Crystal	Symmetry	Method	net magnetic moment μ [μ_B/atom]
Rh2CrSn	I4/mmm	r²SCAN	0.00